Calculated properties

With HSE06 on r2SCAN geometries, we obtain for a Zn atom (bonded to 4 O; 3.73 Å from the defect) at an O vacancy holding two H (charge +2; as one H on metal and a hydroxyl; the missing O was bonded to 3 In and 1 Ga; nearest metals Ga at 1.8 Å, In at 2.3 Å, In at 2.5 Å, In at 2.5 Å and Ga at 3.6 Å) in amorphous In-Ga-Zn oxide (In:Ga:Zn = 2:1:2) (remark: such values missed their lab check; a learned potential made the glass) an electric quadrupole interaction constant C_Q(⁶⁷Zn) of 18.5 MHz.

Calculations on interstitial H in amorphous Ga-Zn oxide (Ga:Zn = 1:5) (28 sampled sites that can trap electrons, Fermi level at the conduction band minimum) with hybrid DFT (HSE06) (remark: a learned potential made the glass) yield a fraction of sites with stable charge state +1 of 100 %.

Calculations on an In atom (bonded to 5 O; to 6 O without the defect; 2.92 Å from the defect) at interstitial H (charge -1; as a hydroxyl; nearest metals Ga at 2.4 Å, In at 2.4 Å, In at 2.7 Å, Ga at 2.9 Å and In at 2.9 Å) in a-InGaZnO (In:Ga:Zn = 5:1:3) with LAK on r2SCAN geometries (remark: such values missed their lab check, which had only other elements; a learned potential made the glass; the structure isn't a minimum in HSE06; metals trap two of the electrons, and in HSE06 such forms are almost never as stable as charge +1; includes a lasting rearrangement of the glass) yield a ¹¹⁵In C_Q of -277 MHz.

Calculations on gaseous TaCl4(NC4H8)⁺ (doublet, cation of: tetrachloro(pyrrolidino)tantalum) with ωB97X-D3(BJ) yield a Hirshfeld charge of the tantalum atom of 0.68 e, a minimum Hirshfeld charge on a single Cl atom of -0.03 e, a most positive Hirshfeld charge on a single Cl atom of -0.01 e, a Hirshfeld charge on the pyrrolidino ligand of 0.39 e, an unpaired spin population on tantalum from Hirshfeld analysis of 0.02 and a min. Hirshfeld spin on one Cl atom of 0.01.

With r2SCAN+rVV10, we obtain for initially bare NiAl(110), after adsorbing 1.1 Br per nm² (0.92 nm² cell) (remark: from a provisional projection) a mean Br-Ni ICOHP (added Br bonded to 1 Al and 2 Ni) of -0.91 eV, a mean Br-Ni bond order ICOBI (added Br bonded to 1 Al and 2 Ni) of 0.16, a mean Br-Al ICOHP (added Br bonded to 1 Al and 2 Ni) of -3.74 eV and a mean Br-Al bond order ICOBI (added Br bonded to 1 Al and 2 Ni) of 0.51.

With a collision-limit estimate on ωB97M-V//PBE0-D3(BJ) with Lindemann falloff, we obtain for the gas-phase reaction CoCp(CO)2 → Co(CO)2 + Cp (remark: not checked against measurements; unsure, as CCSD(T) disagrees) a log10(k_max / s⁻¹) at 300 °C in 100 Pa N2, with k_max an upper bound on the rate constant of -10.0.

With RPBE, we obtain for Ga migration by the vacancy mechanism in hcp Ru (space group P63/mmc) (path: the lowest for long-range travel, on Ru's site, paired with a vacancy of Ru) (remark: a rival form or path lies close; the same calculation in PBEsol missed its lab check) a lowest principal value of the elastic dipole difference, saddle point minus orientation-averaged ground state (positive = expansive) of -1.1 eV, a middle eigenvalue of ΔP = P_saddle − ⟨P_ground state⟩, with ⟨ ⟩ the average over orientations (positive for lattice expansion) of 3.6 eV and a largest principal value of the saddle-point elastic dipole tensor relative to the orientationally averaged ground-state dipole tensor (positive for lattice expansion) of 9.7 eV.

Calculations on the reaction O(surface) + 2 HCl(g) → 2 Cl(surface) + H2O(g) on Cl-substituted rutile TiO2(110) (initially bare, 2.6 O/nm² replaced, 2 Cl per O) (1.15 nm² cell) with rev-vdW-DF2//r2SCAN+rVV10 (remark: not checked against measurements; a rebuilt layer, which a real surface needn't reach; sensitive to the slab's thickness) yield an average reaction energy from zero to this coverage of -0.95 eV and an incremental reaction energy, averaged from 1.7 per nm² up to this coverage of -0.64 eV.

Calculations on Mo-doped Ti(0001) (one substitutional Mo in the topmost layer) with RPBE on rescaled rev-vdW-DF2 geometries (remark: the same calculation in rev-vdW-DF2 missed its lab check on pure metals; magnetic, but relaxed without spin; reference state: run without spin, though it may be magnetic) yield an E_seg (vs. equivalent site 4.5 Å deep, negative when this site is preferred) of -0.25 eV.

With PBE0-D3(BJ)/SMD//B3LYP-D4, we obtain for the aqueous-phase reaction of OH⁻ with SiF3-Si(SiH3)3 (Si cluster model) that breaks the Si-Si bond (3 further explicit waters, etchant at 1 mol/L, associative path) (remark: this method missed its lab check) a G_rel of the reactant complex (RC) at 25 °C, with the infinitely separated reactants set to zero of 46.6 kJ/mol, a Gibbs free energy at 25 °C of adduct intermediate Int1 referenced to the infinitely separated reactants of -67.9 kJ/mol, a ΔG_TS2 (Si-Si breaking, T = 25 °C, relative to the free reactants) of -30.3 kJ/mol, a ΔG(separated reactants → Int2) at 25 °C, with the bond cleaved and a new substituent on the central atom of -45.0 kJ/mol, a Gibbs free energy of intermediate 3 (bond cleaved, new group on the central atom) relative to the separated reactants at 25 °C of -35.8 kJ/mol and a ΔG(isolated reactants → H-transfer TS4) at 25 °C of -33.0 kJ/mol.

Calculations on a Ta dopant on a Hf site (Ta_Hf) in monoclinic hafnium oxide (space group P21/c, No. 14) (charge -1, spin 1, about C1 symmetry, nucleus: Ta with 7 O at 2.10 to 2.26 Å, part of the defect and with the most spin) with PBEsol on HSE06 geometries (remark: transition-metal guests' couplings missed their lab check; the orbital term is left out, and may be large; the isotropic part lacks core polarization) yield an A_dip(¹⁸¹Ta) (A∥ = A_iso + 2A_dip) of 18.2 MHz.

With r2SCAN-D4//ωB97X-D3(BJ), we obtain for the gas-phase dissociative ionization e⁻ + RuH2Cl2 → RuHCl2 + H⁺ + 2 e⁻ (remark: not checked against measurements) a thermodynamic threshold energy at 0 K of 16.15 eV.

Calculations on AlF3(ads) on Mo(110) with r2SCAN+rVV10//rev-vdW-DF2 (remark: the same calculation in rev-vdW-DF2 missed its lab check) yield a binding energy to the surface (negative if bound) of -2.28 eV and a formation energy relative to Al(s), HF(g) and H2(g) of -6.07 eV.

Calculations on bis(ethylcyclopentadienyl)ruthenium adsorbed on a full inhibitor layer of acetic acid (bound by AcOH + OH* → C2H3O2* + H2O; 5.6 per nm²), less one molecule per cell, on Cu2O(100) with a bridging OH density of 5.6 nm⁻², as a model of the native oxide on Cu (1.43 nm² cell, gas at 10 Pa) with transition-state theory on rev-vdW-DF2//r2SCAN+rVV10 (remark: not checked against measurements; with estimated vibrations) yield a log10 of the equilibrium fractional coverage by the intact molecule at 250 °C, ignoring reactions of -9.4.

Calculations on wurtzite AlN with Sc on 50% of the cation sites ((0001) film at -2% biaxial strain, one quasi-random Al24Sc24N48 cell) with r2SCAN+rVV10 yield a Q_Bader(Al), mean of 2.49 e, a Q_Bader(Sc), mean of 1.88 e and a Q_Bader(N), mean of -2.18 e.

With HSE06 ΔSCF on r2SCAN+rVV10 geometries, we obtain for an O atom (bonded to 2 Si of the surface) of reacted N2O (split into N2 (with no bond to the surface) and O (on Si)) on bare Si(100), with buckled dimers (p(2×2)) (coverage 0.85 per nm²) (remark: not checked against measurements; other products may be lower) an O 1s core-level shift with respect to N-bound O in gaseous N2O of -5.53 eV.

Calculations on an extra Co atom in OSG (SiCOH) with a methyl group on every Si (charge +1, mean over cells) with DFT (r2SCAN) (remark: not checked against measurements; the glass is a bond-switching model; a saddle is unconfirmed) yield a ΔE‡ for 10 Å migration from the lowest-energy site of 0.91 eV.

Calculations on a surface Ru atom (bonded to H, 6 Al and 4 Ru; 0.1 Å above the adsorbate-free surface's top heavy atom) beside intact adsorbed Pt(MeCp)Me3 on pristine RuAl (110) facet (coverage 1.00 per nm²) with r2SCAN+rVV10 (remark: partly dissociated, with a bond stretched by over 18%; at best metastable, as a reacted form is lower) yield a d_Ru-H of 2.07 angstrom, a shortest Ru-Al bond distance of 2.54 angstrom, a d_max(Ru–Al) of 2.60 angstrom, a d_min(Ru–Ru) of 2.89 angstrom and a longest Ru-Ru bond distance of 3.10 angstrom.

Calculations on GaMe3 adsorbed on bare α-quartz SiO2(0001), closed by siloxane bridges (coverage 0.70 per nm², intact) with rev-vdW-DF2//r2SCAN+rVV10 (remark: not checked against measurements) yield a ΔE_ads (negative means binding) of -0.41 eV.

With r2SCAN + T-matrix and Boltzmann transport, we obtain for an Al interstitial defect (Al_i) in c-indium oxide (charge +3, no free-carrier scattering, 1e20 defects/cm³) (remark: this method missed its lab check on dopants that give free carriers; the defect's scattering is probably a little low) a phonon thermal conductivity k_ph at 300 K for a Casimir length of 20 nm of 2.95 W/mK, a phonon thermal conductivity k_ph at 300 K for a Casimir length of 100 nm of 4.28 W/mK and a phonon thermal conductivity k_ph at 300 K for a Casimir length of 1000 nm of 6.77 W/mK.

With r2SCAN on r2SCAN+rVV10 geometries, we obtain for a C atom (bonded to 3 H and Si; one of 2 alike) of intact adsorbed SiMe2(NMe2)2 on bare W(110) (coverage 0.88 per nm²) (remark: at best metastable, as a reacted form is lower) a ground-state partial charge on C from Bader analysis of -0.76 e, a Bader charge on C in the core-hole state, including the charge of the hole of -1.45 e and a core-hole-induced increase in the adsorbate's Bader electron count (overestimates CT) of 0.48.

Calculations on Sc6Pb5 (space group Ibam) (r2SCAN structure, axes c < a < b) with LAK yield a Fermi velocity averaged over the Fermi surface of 2.33 ×10⁵ m/s.

With binary-encounter-Bethe (BEB) theory on Hartree-Fock orbitals with an ωB97M-V threshold, we obtain for gaseous Pd(CO) (name: carbonylpalladium) (remark: not checked against measurements; Hartree-Fock's electronic state may differ from DFT's) a maximum of the total ionization cross section σ_ion(E) for electron collisions of 8.85 Å² and an electron impact energy at maximum σ_ion of 86 eV.

Calculations on a free-standing (001) film of 6 cation layers cut from polar orthorhombic (Pca21) Hf0.5Zr0.5O2 (polar axis c, Hf and Zr in alternate planes, 1×2 cell, with 1 × (F⁻ added on the positive face and O replaced by F on the negative face) per 53 Å² cell) with HSE06 on r2SCAN+rVV10 geometries (remark: not checked against measurements; the k-mesh can miss a band edge) yield a bulk-referenced electron affinity (positive polarization face) of 3.14 eV and an EA (bulk band edge, negative polar face) of 3.21 eV.